Calculated properties

Er2O7Ru2 (Fd-3m) by PBEsol+U => static relative permittivity 20.0
zinc-blende CuCl (F-43m) by r²SCAN => static relative permittivity 7.0 [lab value: static permittivity 7.5 (cubic, point group -43m, 298 K)]
Nd2NiO4 (P42/ncm) by r²SCAN+U and HSE06 => static relative permittivity 18.3
Ag2B2S3Se (C2) by r²SCAN => static relative permittivity 9.9
CdHgTe2 (P-4m2) by r²SCAN and r²SCAN+rVV10 => static relative permittivity 16.9
Mg3P2 (Ia-3) by r²SCAN => static relative permittivity 11.0
Ba2OTe (P4/nmm) by r²SCAN and r²SCAN+rVV10 => static relative permittivity 14.9
As2Ni3O8 (Cmce) by r²SCAN+U and HSE06 => static relative permittivity 8.0